Calculated properties

- CrCo [Cm]: r2SCAN resistivity–mean free path product along the worst axis 14.9 ×10⁻¹⁶ Ω m², spin polarisation of the current -10 %
- monoclinic K2NaNpO4 [No. 10]: r2SCAN electron effective mass m* 10.00 mₑ
- triclinic LaNiCu2 [No. 2]: r2SCAN stiffness matrix element C11 140 GPa, stiffness matrix element C12 84.3 GPa, stiffness matrix element C13 74.0 GPa, stiffness matrix element C22 125 GPa, stiffness matrix element C23 53.2 GPa, stiffness matrix element C33 145 GPa
- rhombohedral Rb2Sr(CO3)2 [No. 166]: r2SCAN energy offset between the first and second valence bands 0.03 eV
- monoclinic Mn3Al4 [No. 12]: r2SCAN average partial charge on manganese by Bader partitioning -0.45 e, average partial charge on aluminum by Bader partitioning 0.34 e
- Rb2Ni3S4 [P63/mmc]: HSE06 calculated band gap E_g 2.29 eV
- tetragonal NaYZn2F8 [No. 97]: r2SCAN shifted to the HSE06 gap absorption threshold for vertical transitions at α = 1 μm⁻¹ 8.39 eV, calculated absorption onset relative to the band gap 1.27 eV, absorption threshold for vertical transitions at α = 10 μm⁻¹ 8.79 eV, α_direct at λ = 589 nm 0.00 per μm, ideal solar cell efficiency η (thickness L = 0.5 μm, direct absorption) 0.0 %
- cubic W3Ge [No. 223]: r2SCAN formation enthalpy 0.18 eV/atom